Simulation summary

[rev-vdW-DF2] NO adsorbed on Mo(110) already carrying 2.9 (CH₃)₃CN adsorbates per square nanometre, slab area 1.75 × 10⁻¹⁴ cm² per cell (remark: this method missed its lab check on clean surfaces): surface binding energy of the adsorbate, E_b (negative if bound) = -3.80 eV
[ωB97M-V//r2SCAN+rVV10] Sn(NMe2)4 adsorbed on bare GaN(10-10), associative (non-dissociative) adsorption at 1.01 nm⁻² (remark: not checked against measurements): adsorption energy, negative when adsorption is favourable = -4.92 eV
[rev-vdW-DF2//r2SCAN+rVV10] ZrCp(NMe2)3 adsorbed on α-cristobalite SiO2(101) with 4.9 F per nm², associative (non-dissociative) adsorption at 0.61 nm⁻² (remark: not checked against measurements; at best metastable, as a reacted form is lower in r2SCAN+rVV10): adsorption energy, negative when adsorption is favourable = -0.52 eV
[ωB97M-V//r2SCAN+rVV10] Mo(CO)₆/Si(111):Cl, with each top-layer Si bonded to a single Cl, associative (non-dissociative) adsorption at 0.87 nm⁻² (remark: not checked against measurements): adsorption energy, negative when adsorption is favourable = -0.36 eV
[rev-vdW-DF2//r2SCAN+rVV10] O₂/Ge(111):Cl, with each top-layer Ge bonded to a single Cl, associative (non-dissociative) adsorption at 0.80 nm⁻² (remark: not checked against measurements): adsorption energy, negative when adsorption is favourable = -0.07 eV
[rev-vdW-DF2] InMe3 adsorbed on Co(0001), with a full layer of H in fcc hollows, associative (non-dissociative) adsorption at 1.19 nm⁻² (remark: not checked against measurements): adsorption energy, negative when adsorption is favourable = -0.56 eV
[RPBE//rev-vdW-DF2] Ir(CH2CHCH2)3 adsorbed on Ir(111) precovered with 5.6 CO per nm², 1.61 nm² cell (remark: the same calculation in rev-vdW-DF2 missed its lab check on clean surfaces): surface binding energy of the adsorbate, E_b (negative if bound) = 0.56 eV
[optB88-vdW//rev-vdW-DF2] adsorbed Cl atom on the Si-terminated (011) surface of IrSi (cell axes b < a < c) carrying 19.1 preadsorbed Ir per nm², slab area 1.57 × 10⁻¹⁴ cm² per cell (remark: the same calculation in rev-vdW-DF2 missed its lab check on clean surfaces): surface binding energy of the adsorbate, E_b (negative if bound) = -3.35 eV, ΔΔE_ads vs. clean surface (positive = weaker binding) = 0.25 eV